Calculated properties

crystal & space group & case & method & result \\
\hline
α-quartz SiO2 & P3221 & F on O's site next to a vacancy of O, charge 0, spin 1/2, about C1 symmetry, nucleus: O with 2 Si at 1.62 to 1.65 Å, 1.65 Å from the atom with the most spin, the higher in isotropic coupling's size of 2 such & PBEsol on HSE06 geometries & ¹⁷O A$_{iso}$ -8.86 MHz; oxygen-17 anisotropic hyperfine constant b, defined by A∥ = a + 2b -9.14 MHz; ¹⁷O quadrupolar coupling constant C$_{Q}$ -5.05 MHz; Voronoi atomic spin population ρ 0.057 electrons \\
α-Al$_{2}$O$_{3}$ & - & complex of an O interstitial and an O interstitial, charge +1, spin 1/2, about C1 symmetry, nucleus: O with 1 O at 1.33 Å and 1 Al at 1.77 Å, part of the defect and with the most spin & DD-PBE0 on HSE06 geometries & ¹⁷O A$_{iso}$ -53.4 MHz; oxygen-17 anisotropic hyperfine constant b, defined by A∥ = a + 2b -107 MHz; ¹⁷O quadrupolar coupling constant C$_{Q}$ 15.2 MHz; Voronoi atomic spin population ρ 0.574 electrons \\
monoclinic HfO$_{2}$ & - & complex of a Ti substitutional on Hf and an O-site vacancy, charge -2, spin 1, on the O site with 4 Hf at a mean 2.20 Å, about C1 symmetry, nucleus: O with 2 Hf at 1.98 to 2.04 Å and 1 Ti at 2.17 Å, 2.17 Å from the atom with the most spin & DD-PBE0 on HSE06 geometries & ¹⁷O A$_{iso}$ 2.46 MHz; oxygen-17 anisotropic hyperfine constant b, defined by A∥ = a + 2b -0.66 MHz; Voronoi atomic spin population ρ 0.035 electrons \\